Simulation summary

Au4InSi (P-1, triclinic) by HSE03 -> mean density of states in a window of roughly ±0.4 eV centred on E_F 0.268 states/eV per atom
Ta2WN3 (P31m, trigonal), niobium substitutional on tantalum, 1 out of 12 by TASK (remark: doubtful: the cell's symmetry or starting geometry may have kept it from a lower structure) -> mean density of states in a window of roughly ±0.4 eV centred on E_F 0.447 states/eV per atom
Ge2MnSe4 (R-3m, rhombohedral), rhenium substitutional on manganese, 1 out of 4 by r2SCAN+rVV10 -> mean density of states in a window of roughly ±0.4 eV centred on E_F 0.315 states/eV per atom, maximum local spin moment 4.123 μ_B
AlB2-type YB2 by TM -> mean density of states in a window of roughly ±0.4 eV centred on E_F 0.321 states/eV per atom